According to optB88-vdW//rev-vdW-DF2, CH₄ surface species on a Ni₂Al₃(10-11) slab with aluminum termination (remark: the same calculation in rev-vdW-DF2 missed its lab check) has an adsorption energy ΔE_ads (exothermic negative) of -0.16 eV.
According to rev-vdW-DF2, MoI4 adsorbed on Mo(110) precovered with 14.3 Al per nm² (1.12 nm² cell) (remark: this method missed its lab check on clean surfaces) has an adsorption energy ΔE_ads (exothermic negative) of -4.53 eV.
At the optB88-vdW//rev-vdW-DF2 level, Ru(hfac)2(CO)2 adsorbed on Ru(0001) precovered with 15.7 Zn per nm² (1.59 nm² cell, hfac: hexafluoroacetylacetonate) (remark: the same calculation in rev-vdW-DF2 missed its lab check on clean surfaces) shows an adsorption energy ΔE_ads (exothermic negative) of -0.66 eV.
According to r2SCAN+rVV10//rev-vdW-DF2, H2 adsorbed on Si-terminated TaSi2(10-12) precovered with 15.7 H per nm² (1.53 nm² cell) (remark: the same calculation in rev-vdW-DF2 missed its lab check on clean surfaces; the surface itself rearranges; the layer rearranges into a lower form than its reference; the search may have missed a lower arrangement of the layer) has an adsorption energy ΔE_ads (exothermic negative) of -0.05 eV and a change in adsorption energy relative to the clean surface (positive = weaker binding) of 0.00 eV.